First-principles data

When an As atom (bonded to 3 H, and to Ga of the surface) of intact adsorbed AsH3 on pristine In0.5Ga0.5As(110) (θ = 0.69 nm⁻²) is calculated with HSE06 ΔSCF on r2SCAN+rVV10 geometries (remark: its lab check passed, but had no case like this; the alloy is an ordered stand-in; its calibration, in a metal, may not carry over), the As 3d5/2 binding energy (referenced to the vacuum level of the adsorbate-free surface, calibrated to one measured line) is 48.03 eV.

We ran PBEsol ΔSCF on r2SCAN+rVV10 geometries on a surface O atom (bonded to 3 Hf, and to Zn of the adsorbate; 1.4 Å below the adsorbate-free surface's top heavy atom) beside intact adsorbed ZnMe2 on hydroxylated monoclinic HfO2(-111), with 2.3 terminal OH and 2.3 bridging OH per nm² (coverage 0.76 per nm²) (remark: its lab check passed, but had no case like this) and found that its O 1s binding energy (referenced to the vacuum level of the adsorbate-free surface, calibrated to one measured line) is 535.09 eV and its O 1s core-level shift with respect to the substrate line is -0.25 eV.

We ran r2SCAN+rVV10 on the reaction Ti-O + H2S → Ti-SH + H-O of one molecule with one Ti-O bond in amorphous TiO2 (at one 2.17 Å bond picked as typical, with the attacked Ti bonded to 6 O, and the leaving O to 3 Ti at angles of 102° and 112° to the bond, with the molecule beside it, before it reacts) (remark: a learned potential made the glass; other bonds change too) and found that its Ti–O distance (attacked atom to leaving atom) is 3.02 Å, its distance from the molecule-derived S to the attacked Ti site is 3.01 Å, its distance d(S–H) between the molecule's S and the H being transferred is 1.34 Å and its d(O_leaving–H_transferred) is 1.81 Å.

We ran r2SCAN on r2SCAN+rVV10 geometries on the adsorbed product of the step O-H* + V(NMe2)4 → O-V(NMe2)3* + HNMe2 on silanol-terminated SiO2 (α-cristobalite, (101) face) with 4.9 single ≡Si–OH sites per nm² (θ = 0.61 nm⁻²) (remark: the product may have lower forms) and found that its change in vacuum level on adsorption (after minus before) is -0.71 eV.

We ran HSE on interstitial Cu in diamond cubic Si (Fd-3m) (charge 0, spin 1/2, about Td symmetry, nucleus: Cu with 10 Si at 2.42 to 2.76 Å, part of the defect and with the most spin) (remark: transition-metal guests' couplings missed their lab check; probably depends on the cell's size) and found that its copper-63 hyperfine interaction along the principal axis of weakest coupling is 1445 MHz, its intermediate-magnitude principal value of the ⁶³Cu hyperfine tensor is 1445 MHz, its largest-magnitude principal value of the ⁶³Cu hyperfine tensor is 1445 MHz and its core-shell contribution to the ⁶³Cu isotropic HFCC is 9.73 MHz.

We ran r²SCAN on the V_{As}–Zn_{Ga} complex in GaAs (net magnetization 0 μB (q = +2), 1 μB (q = +1)) (remark: one charge is never the lowest (negative U); such values missed their lab check) and found that its emission FWHM at 0 K for electron capture in charge state +2 is 0.12 eV.

When perovskite CaTiO3 with 2 Nd for Ca and 2 Al for Ti in 8 formula units (one quasi-random cell, stress-free, space group Pm, pseudocubic axes a ≤ b ≤ c) is calculated with r2SCAN+rVV10 (remark: this method missed its lab check; the perovskite cell's tilts and polarity may come from its cation order; the cell is polar, so this may be a frozen ferroelectric's response), the soft-mode frequency (E ∥ a) is 62 1/cm, the frequency of the soft mode polarized along b is 140 1/cm, the c-axis soft-mode frequency is 114 1/cm, the fraction of the a-axis ionic permittivity due to the soft mode is 0.79, the proportion of the ionic dielectric response along b arising from the soft phonon is 0.15 and the ratio of the soft-mode dielectric strength to the ionic permittivity along c is 0.39.

When interstitial In near the interface of amorphous SiO2 on amorphous InGaZnO4 (model 2) (0.6 Å into the amorphous SiO2 from interface 1, bonded to 6 O at charge +3, bonded to 6 O at charge +1) is calculated with HSE (remark: one site in one model; shallow levels aren't counted; includes a wider rearrangement of the stack), the energetically favored charge state with the Fermi level at the top of the valence band of amorphous InGaZnO4 is 3 e and the q(E_F = E_CBM), a-InGaZnO4 is 1 e.

We ran transition-state theory with Eckart tunneling on PBE0-D3(BJ)//ωB97X-D3(BJ) on gas-phase ligand exchange between B(CH2CH3)(CH3)2 and Zn(C2H5)2 to form B(CH2CH3)2(CH3) and Zn(C2H5)(CH3) (remark: not checked against measurements) and found that its common logarithm of the high-pressure limiting rate coefficient in cm³ molecule⁻¹ s⁻¹ at 100 °C is -18.8, its common logarithm of the high-pressure limiting rate coefficient in cm³ molecule⁻¹ s⁻¹ at 200 °C is -18.4, its common logarithm of the high-pressure limiting rate coefficient in cm³ molecule⁻¹ s⁻¹ at 300 °C is -18.0 and its common logarithm of the high-pressure limiting rate coefficient in cm³ molecule⁻¹ s⁻¹ at 400 °C is -17.8.

When a regular Si-Si bond with added H and OH near the interface of SiO2 on Si0.5Ge0.5(001) strained to Si (1.6 angstroms inside the Si0.5Ge0.5 from interface 1) is calculated with HSE (remark: one site in one model; its depth differs with its charge), the net spin moment, q = +2 is 0.00 μB.

When 2H-WS2 (space group P63/mmc) with Os replacing 4.17% of the W atoms (7.7×10²⁰ cm⁻³) (bulk, supercell with neutral dopants, fixed undoped r2SCAN+rVV10 lattice, Wyckoff site symmetry mm2, spin-orbit coupling omitted) is calculated with r2SCAN on r2SCAN+rVV10 geometries (remark: not checked against measurements; one dopant per cell can't show mixed charge states), the number of itinerant carriers in the host bands per dopant is 0.00.

We ran r2SCAN+rVV10 on the band of the antisymmetric Si-C stretch of CH3 bonded to Si (mixed with the rock of CH3 bonded to Si; 2 modes per cell) at the reacting site after the step SiMe3(NMe2) → SiMe3* + NMe2* on uncovered hexagonal La2O3(0001) (cell area 1.2 nm²) (remark: the product may have lower forms) and found that its average length of the bonds undergoing the stretching vibration is 1.870 Å, its Cartesian interatomic force constant along the bond is 14.4 eV/Å² and its fraction of the band's vibrational character from the assigned motion is 52 %.

We ran ωB97M-V/C-PCM//B3LYP-D4 on HF attack on an In(OH)F(H2O)-NHIn(OH)2(H2O) cluster representing InN with In–N bond rupture in aqueous medium (3 additional explicit water molecules, 1 M etchant, pathway in which the metal first binds the incoming group) (remark: this method missed its lab check; includes the metal's uptake of water; the metal may hold too few waters; forms with a further bridge, which can be much lower, were left out) and found that its complexation free energy at 25 °C (reactant complex minus separated reactants) is -86.2 kJ/mol, its first transition-state free energy referenced to the reactants at infinite separation (indium–fluorine bond formation, 25 °C) is -61.8 kJ/mol, its ΔG(INT) relative to isolated reactants (bond unbroken, new metal-bound group other than H₂O, T = 25 °C) is -100.1 kJ/mol and its G_rel of the product complex (25 °C, reference: infinitely separated reactants) is -110.5 kJ/mol.

We ran r2SCAN on HSE06 geometries on the V_{Si}–S_{C} complex in 4H-SiC (P63mc, #186) (4H polytype, charge 0, spin 1, on the hexagonal site of C and the hexagonal site of Si, about Cs symmetry, nucleus: C with 3 Si at 1.82 Å, 3.33 Å from the atom with the most spin) (remark: in a test radical the isotropic part was over 25% off the all-electron value) and found that its isotropic ¹³C hyperfine coupling constant is 63.8 MHz and its b(¹³C) (where A∥ = a + 2b) is 20.0 MHz.

When near-interfacial oxygen vacancy in the SiO2/Ge(001) system (0.5 Å into the amorphous SiO2 from interface 1, total charge +1, reaction: Si-H-Ge → Si-Ge + H on a nearby anion) is calculated with HSE (remark: one path at one site in one model; not checked against measurements), the activation barrier in the forward direction is 1.71 eV.

When the reaction Al(EtCp)(CH3)2* → Al(CH3)2* + (EtCp)* on Al-terminated NiAl(100) is calculated with rev-vdW-DF2 (remark: this method missed its lab check; no saddle, as the path falls straight to the products), the highest energy on the proposed pathway, relative to the vapour-phase reactant is -2.70 eV.

We ran PBEsol on HSE06 geometries on the Sn_{Ga}–Li_{Ga} complex in monoclinic Ga2O3 (charge 0, spin 1/2, on the Ga site with 6 O at a mean 2.00 Å and the Ga site with 6 O at a mean 2.00 Å, about C1 symmetry, nucleus: Sn with 6 O at 1.96 to 2.14 Å, part of the defect, 4.79 Å from the atom with the most spin) and found that its net unpaired spin inside the atomic Voronoi polyhedron is 0.000 electrons.

We ran HISS on an interface-adjacent O vacancy for o-Hf0.5Zr0.5O2(100) on a-Al2O3 (1.0 Å deep in the a-Al2O3 layer measured from interface 2, bonded to 2 Al and 1 Zr) (remark: one site in one model; shallow levels aren't counted; a lower structure may be missing) and found that its stable charge state with the Fermi level at the VBM of orthorhombic Hf0.5Zr0.5O2 is 2 e and its stable charge state (E_F at CBM of orthorhombic Hf0.5Zr0.5O2) is 0.00 e.

We ran r²SCAN on an In atom (bonded to 7 O; 3.64 Å from the defect) at an O vacancy holding one H (charge +1; as H on metal; the missing O was bonded to 3 In and 1 Zn; nearest metals In at 2.1 Å, In at 2.2 Å, In at 2.6 Å, Zn at 3.3 Å and In at 3.4 Å) in In-Zn-O in the amorphous phase (In:Zn at. ratio 5:1) (remark: such values missed their lab check, which had only other elements; a learned potential made the glass) and found that its ¹¹⁵In quadrupolar coupling constant C_Q is 187 MHz and its quadrupolar asymmetry parameter η_Q is 0.71.

When a Ga atom (bonded to 4 O; 2.96 Å from the defect) at interstitial H (charge -1; as a hydroxyl; nearest metals Zn at 2.5 Å, Ga at 2.5 Å, Zn at 2.6 Å, Ga at 2.7 Å and Zn at 2.8 Å) in Ga-Zn-O in the amorphous phase (Ga:Zn at. ratio 1:2) is calculated with r²SCAN (remark: such values missed their lab check; a learned potential made the glass; it may ionize in a larger cell; metals trap two of the electrons, and in HSE06 such forms are almost never as stable as charge +1), the NQCC C_Q for Ga-71 is 7.4 MHz and the quadrupolar asymmetry parameter η_Q is 0.75.

When gaseous WCpH2 (name: (cyclopentadienyl)dihydridotungsten) is calculated with binary-encounter-Bethe (BEB) theory on G0W0 levels//ωB97X-D3(BJ) (remark: not checked against measurements; a ground state's spin is unsure), the Maxwellian-averaged ionization rate coefficient at an electron temperature of 2 eV is 1.2e-15 m³/s, the Maxwellian-averaged ionization rate coefficient at an electron temperature of 3 eV is 7e-15 m³/s, the Maxwellian-averaged ionization rate coefficient at an electron temperature of 5 eV is 3.6e-14 m³/s and the Maxwellian-averaged ionization rate coefficient at an electron temperature of 10 eV is 1.5e-13 m³/s.

When a threefold-coordinated Ga with a dangling bond, bonded to two Sb and one O, near the interface of Al2O3 on the Ga-terminated GaSb(001) surface (0.2 Å into the GaSb from interface 1, the upper cation-terminated (001) face of GaSb against Al2O3, total charge 0, reaction: Ga• + H2O → Ga-OH + H) is calculated with LC-ωPBE + transition-state theory with a kT/h prefactor (remark: one path at one site in one model; the released atom ends up bonded, not free; more than one step, with one saddle converged; the products have a lower arrangement; not checked against measurements), the log10 of the ZPE-corrected reverse rate constant in s⁻¹ at 125 °C is 0.1 and the log10 of the ZPE-corrected reverse rate constant in s⁻¹ at 400 °C is 5.6.

When B at the Cu(111)/Ta-terminated rock-salt TaN(111) coincidence interface (area per solute 0.72 nm², supercell with 13:9 surface cells, rotation angle 13.9°, in-plane strains in TaN of -2.3% and -2.3%) is calculated with RPBE (remark: the same calculation in r2SCAN missed its lab check; an idealized interface, with no sites tried inside the TaN; the partner has distorted; the conductor would break within itself first), the Rice-Wang change in cleavage work per impurity atom (negative when embrittling), impurity left on the Cu side of the cleaved interface is 1.14 eV.

We ran r²SCAN on an ordered alloy with Al substituting for 1 of 8 Ti atoms in TiN (Fm-3m, #225) (neutral Ti7AlN8 cell of symmetry Fm-3m, in tension along [100], other stresses relaxed) and found that its interatomic distance of the most elongated Al-N neighbor pair at 0% strain in tension is 2.040 Å, its interatomic distance of the most elongated Al-N neighbor pair at 1% strain in tension is 2.063 Å, its interatomic distance of the most elongated Al-N neighbor pair at 2.5% strain in tension is 2.100 Å, its interatomic distance of the most elongated Al-N neighbor pair at 5% strain in tension is 2.164 Å, its interatomic distance of the most elongated Al-N neighbor pair at 7.5% strain in tension is 2.229 Å and its interatomic distance of the most elongated Al-N neighbor pair at 10% strain in tension is 2.298 Å.